First-principles data

crystal  system  method  remark  thermochemical threshold energy at 0 K [eV]
the gas-phase ion-pair formation e⁻ + La(NH2)(OEt)2 → La(OEt)2⁺ + NH2⁻ + e⁻  -  PBE0-D3(BJ)//ωB97X-D3(BJ)  not checked against measurements  7.92
the gas-phase dissociative electron attachment e⁻ + Sc(NH2)(OEt)2 → Sc(NH2)(OEt) + OEt⁻  -  CCSD(T)//ωB97X-D3(BJ)  not checked against measurements  3.53
gas-phase dissociative electron attachment e⁻ + SbH(NEtMe)2 → Sb(NEtMe)2 + H⁻  -  r²SCAN-D4//ωB97X-D3(BJ)  not checked against measurements  1.91
the gas-phase dissociative ionization e⁻ + ScCl2(NMe2) → ScCl2⁺ + NMe2 + 2 e⁻  -  CCSD(T)//ωB97X-D3(BJ)  not checked against measurements  11.24
gas-phase dissociative electron attachment e⁻ + La(OMe)3 → La(OMe)2 + OCH3⁻  -  CCSD(T)//ωB97X-D3(BJ)  not checked against measurements  3.11
gas-phase dissociative electron attachment e⁻ + Zr(OMe)4(OMe2) → Zr(OMe)3(OMe2) + OCH3⁻  -  PBE0-D3(BJ)//ωB97X-D3(BJ)  not checked against measurements  3.24
the gas-phase dissociative electron attachment e⁻ + Mg(NEtMe)2 → Mg(NEtMe)⁻ + NEtMe  -  B2GP-PLYP-D3(BJ)//ωB97X-D3(BJ)  not checked against measurements  1.94
gas-phase dissociative electron attachment e⁻ + GeHEt3 → GeEt3 + H⁻  -  CCSD(T)//ωB97X-D3(BJ)  not checked against measurements  2.93
the gas-phase ion-pair formation e⁻ + RuH(iPr-amd)(CO)2 → RuH(CO)2⁻ + iPr-amd⁺ (rearranged) + e⁻  iPr-amd: N,N'-diisopropylacetamidinato  ωB97M-V//ωB97X-D3(BJ)  not checked against measurements  8.13
gas-phase dissociative ionization e⁻ + Ge(NHMe)(NEtMe) → Ge(NEtMe)⁺ + NHMe + 2 e⁻  -  CCSD(T)//ωB97X-D3(BJ)  not checked against measurements  9.60
gas-phase dissociative ionization e⁻ + SbMe2(NEtMe) → SbMe2 + NEtMe⁺ (rearranged) + 2 e⁻  -  CCSD(T)//ωB97X-D3(BJ)  not checked against measurements  7.50
gas-phase ion-pair formation e⁻ + MnCp(CO)2(NCMe) → MnCp(CO)2⁻ + MeCN⁺ + e⁻  NCMe: acetonitrile  B2GP-PLYP-D3(BJ)//ωB97X-D3(BJ)  not checked against measurements; the double hybrid and the other functionals disagree; spin-contaminated  13.14